Calculated properties

harmonic transition-state theory on optB88-vdW//rev-vdW-DF2 gives the reaction CH3N* → CH3* + N* on Si-terminated C54-TiSi2(111) (remark: the same calculation in rev-vdW-DF2 missed its lab check on barriers; a lower minimum than the products' lies just after the saddle) a log10(k_rev/s⁻¹) at 300 °C, per site at unit coverages of -3.5.
harmonic transition-state theory on r2SCAN+rVV10//rev-vdW-DF2 predicts that H₂* → 2 H* on Cp-precovered Ru(0001) (1.3 Cp/nm²) (lateral cell area: 1.59 nm²) (remark: the same calculation in rev-vdW-DF2 missed its lab check on clean surfaces' barriers) has a log10(k_rev/s⁻¹) at 300 °C, per site at unit coverages of 6.8 and a log10 of the reactive sticking coefficient at 300 °C, neglecting site blocking by the layer of 0.0.
harmonic transition-state theory on optB88-vdW//rev-vdW-DF2 gives the reaction H2* → 2 H* on N-terminated ε-TaN(10-11) (remark: the same calculation in rev-vdW-DF2 missed its lab check on barriers; it probably has a faster way to split; no saddle, as the path falls straight to the products; a reactant or product has no intact minimum) a log10(k_rev/s⁻¹) at 300 °C, per site at unit coverages of 2.2.
harmonic transition-state theory on rev-vdW-DF2 predicts that the reaction SiOH* → OH* + Si* on Si-terminated tetragonal MoSi2(112) (remark: this method missed its lab check on barriers) has a log10(k_rev/s⁻¹) at 300 °C, per site at unit coverages of 2.2.
harmonic transition-state theory on rev-vdW-DF2 predicts that the reaction Al(CH3CH(CH2)CH3)2* + CuCl* → Al(CH3CH(CH2)CH3)2Cl* + Cu* on Al-terminated θ-CuAl2(001) (remark: this method missed its lab check on barriers; the surface itself rearranges; the saddle has no imaginary mode on a rigid slab) has a log10(k_rev/s⁻¹) at 300 °C, per site at unit coverages of 5.9.
harmonic transition-state theory on RPBE//rev-vdW-DF2 gives loss of one H from SiH₃OC(CH₃)(CHC(CH₃)(O))* to form SiH₂OC(CH₃)(CHC(CH₃)(O))* and H* on iridium (211) (remark: a pose with a barely broken bond is lower; it probably has a faster way to split; the saddle is mainly another motion than the bond's breaking) a log10(k_rev/s⁻¹) at 300 °C, per site at unit coverages of -5.8.
harmonic transition-state theory on RPBE//rev-vdW-DF2 gives Al(CH₃)₃F(ads) → Al(CH₃)₂F(ads) + CH₃(ads) on Mo(321) (remark: the barrier may be far too high, as the path may not begin at the reactant's lowest pose; the path may not begin at the reactant's pose) a log10(k_rev/s⁻¹) at 300 °C, per site at unit coverages of 0.6.
harmonic transition-state theory on RPBE//rev-vdW-DF2 predicts that the reaction 2 NH2* → NH3* + NH* on Mo/N-terminated β-Mo2N(001) (remark: the program warned about an electronic state; the barrier may be too low, as DFT didn't follow the whole path) has a log10(k_rev/s⁻¹) at 300 °C, per site at unit coverages of 6.7.
harmonic transition-state theory on RPBE//rev-vdW-DF2 gives the reaction Ti(C2H5)F3* + H* → TiF3* + C2H6* on Al-terminated γ-TiAl(110) (remark: may include the slab's own magnetism; a much lower path may exist) a log10(k_rev/s⁻¹) at 300 °C, per site at unit coverages of 2.9.
harmonic transition-state theory on optB88-vdW//rev-vdW-DF2 gives SiI₃OC(CH₃)(CHC(CH₃)(O))* → acac* + SiI₃* on Ni/Si-terminated NiSi(111) (acac: acetylacetonate) (remark: the same calculation in rev-vdW-DF2 missed its lab check on barriers; only an estimate, as no saddle converged) a log10(k_rev/s⁻¹) at 300 °C, per site at unit coverages of -1.3 and a log10 of the reactive sticking coefficient at 300 °C of 0.0.
harmonic transition-state theory on RPBE//rev-vdW-DF2 gives the ligand dissociation step Al(N(CH₃)₂)2L* → Al(N(CH₃)₂)L* + N(CH₃)₂* (L = N,N'-dimethylacetamidinate) on Al/Co-terminated CoAl(110) (Me-amd: N,N'-dimethylacetamidinate) (remark: the program warned about an electronic state; a lower path, on which other bonds change too, may exist) a log10(k_rev/s⁻¹) at 300 °C, per site at unit coverages of -5.2 and a log10 of the reactive sticking coefficient at 300 °C of -19.3.
harmonic transition-state theory on RPBE//rev-vdW-DF2 gives H–acac bond cleavage in adsorbed Hacac to give acac* and H* on the (111) face of Rh (Hacac: acetylacetone (enol), acac: acetylacetonate) a log10(k_rev/s⁻¹) at 300 °C, per site at unit coverages of 5.1 and a log10 of the reactive sticking coefficient at 300 °C of -15.6.
harmonic transition-state theory on rev-vdW-DF2 predicts that the conversion of surface-bound WF₆ and BH₂ into surface-bound WF₅ and BH₂F on W(110) (remark: this method missed its lab check on barriers; the path may rise further; only an estimate, as no saddle converged; further bonds break past the saddle) has a log10(k_rev/s⁻¹) at 300 °C, per site at unit coverages of -5.3.
harmonic transition-state theory on RPBE//rev-vdW-DF2 predicts that CH₃CH₂CH₃* dissociation to CH₃CH₂CH₂* + H* at the (111) surface of nickel has a log10(k_rev/s⁻¹) at 300 °C, per site at unit coverages of 9.7 and a log10 of the reactive sticking coefficient at 300 °C of -13.7.
harmonic transition-state theory on rev-vdW-DF2 gives the reaction SiI2(CH3)2* → SiI(CH3)2* + I* on Cu(111) (remark: this method missed its lab check on barriers; an adsorbate has partly split) a log10(k_rev/s⁻¹) at 300 °C, per site at unit coverages of -2.7.
harmonic transition-state theory on rev-vdW-DF2 gives Ru(C₂H₅)Cl₃_ads → Ru(C₂H₄)Cl₃_ads + H_ads on aluminum-terminated RuAl(100) (remark: this method missed its lab check on barriers; the program warned about an electronic state) a log10(k_rev/s⁻¹) at 300 °C, per site at unit coverages of 0.0.
harmonic transition-state theory on rev-vdW-DF2 gives COH* → OH* + C* on Si-terminated CoSi₂(111) (remark: this method missed its lab check on barriers; the surface itself rearranges; a lower minimum than the products' lies just after the saddle) a log10(k_rev/s⁻¹) at 300 °C, per site at unit coverages of 2.8.
harmonic transition-state theory on rev-vdW-DF2 gives C₂H₂* → CHC* + H* on Al-precovered Al/Ni-terminated NiAl(110) (12.8 Al/nm²) (lateral cell area: 0.94 nm²) (remark: this method missed its lab check on clean surfaces' barriers; an adsorbed state may be short-lived; the barrier may be too high, as the path starts above the reactants' lowest state) a log10(k_rev/s⁻¹) at 300 °C, per site at unit coverages of 7.5.
harmonic transition-state theory on RPBE//rev-vdW-DF2 gives the reaction C2H6* → C2H5* + H* on Al/Rh-terminated RhAl(110) a log10(k_rev/s⁻¹) at 300 °C, per site at unit coverages of 9.0 and a log10 of the reactive sticking coefficient at 300 °C of -11.9.
harmonic transition-state theory on RPBE//rev-vdW-DF2 predicts that CH₃NH₂_ads → CH₂NH₂_ads + H_ads on aluminum-terminated Al₃Ti(110) (remark: a lower minimum than the products' lies just after the saddle) has a log10(k_rev/s⁻¹) at 300 °C, per site at unit coverages of 2.8.
harmonic transition-state theory on rev-vdW-DF2 gives the reaction H2O* + O* → 2 OH* on Si-terminated tetragonal WSi2(112) (remark: this method missed its lab check on barriers; the surface itself rearranges) a log10(k_rev/s⁻¹) at 300 °C, per site at unit coverages of 1.0.
harmonic transition-state theory on optB88-vdW//rev-vdW-DF2 gives the reaction TaCp(CO)* → Ta(Cp)* + CO* on Si-terminated TaSi2(10-12) (remark: the same calculation in rev-vdW-DF2 missed its lab check on barriers) a log10(k_rev/s⁻¹) at 300 °C, per site at unit coverages of 6.9.
harmonic transition-state theory on RPBE//rev-vdW-DF2 gives N₂H₄* + I* → NH₂NH* + HI* on TiN(100) (N/Ti termination) a log10(k_rev/s⁻¹) at 300 °C, per site at unit coverages of 12.6.
harmonic transition-state theory on RPBE//rev-vdW-DF2 gives the cleavage of one H atom from adsorbed CHCHC to form CHCC* and H* on the Sc/Si termination of ScSi(010) (axes chosen so that c < a < b) (remark: the program warned about an electronic state) a log10(k_rev/s⁻¹) at 300 °C, per site at unit coverages of 1.7.